Simulation summary

[r2SCAN ΔSCF on r2SCAN+rVV10 geometries] α-cristobalite SiO2(101) with 4.9 single silanols per nm², C atom (in C6H18N3O3Zr; bonded to 3 H and N; one of 5 alike) of the adsorbed product of the step O-Zr(NMe2)3* + O3 → O-Zr(NMe2)2(NMeCH2-OOOH)* (earlier: Zr(NMe2)4 binds at O-H and loses NMe2 as HNMe2), coverage 0.61 per nm² (remark: not checked against measurements; the product may have lower forms): C 1s core-level binding-energy shift relative to C bonded to 3 H and N in gaseous Zr(NMe2)4, averaged over 8 such atoms = -0.02 eV, initial-state part of the C 1s shift (relative to C bonded to 3 H and N in gaseous Zr(NMe2)4, a mean over 8 such atoms) = 0.53 eV, final-state (screening) component of the C 1s core-level shift relative to C bonded to 3 H and one N neighbour in gaseous tetrakis(dimethylamido)zirconium, averaged over 8 such atoms = -0.55 eV